Computed values

According to r²SCAN+rVV10, Nb3N2 (R-3c) has a shear elastic modulus of 133 GPa and a Young's modulus E of 345 GPa.